{"compound": "splitting of CH2NC* into co-products CH2* and CN* on the (110) face of molybdenum", "method": "rev-vdW-DF2", "remark": "not checked against measurements", "reaction energy with each species adsorbed separately [eV]": -1.16}
{"compound": "otherwise chlorine-terminated Ge(001) 2x1 surface", "system": "reaction GeH4(g) → GeH3* + H* (dissociative adsorption) at the two atoms of one dimer (bare Ge and bare Ge), lateral cell area of 2.56 nm²", "method": "r²SCAN+rVV10", "remark": "not checked against measurements; other bonds change too; the product isn't quite the equation's", "reaction energy ΔE, separated reactants → product [eV]": -0.21}
{"compound": "NH2-covered SiO2(101) in the α-cristobalite phase with an areal density of 4.9 NH2/nm²", "system": "reaction BuSH → SBu* + H* (by S-H scission, opening one of the surface's Si-O bonds; BuSH = butanethiol), slab cell with a surface area of 1.63 nm²", "method": "HSE06-D3(BJ)//r²SCAN+rVV10", "remark": "not checked against measurements; the slab has a lower form; the surface is metastable, as it has a lower form", "ΔE_rxn (separated reactants → adsorbed products) [eV]": 1.06}
{"compound": "decomposition of surface-bound CH2CHCHCHCHCHCC to surface-bound CHCHCHCHCHCHCC and hydrogen adatom on Cu(111)", "method": "RPBE//rev-vdW-DF2", "remark": "not checked against measurements", "reaction energy with each species adsorbed separately [eV]": 1.07}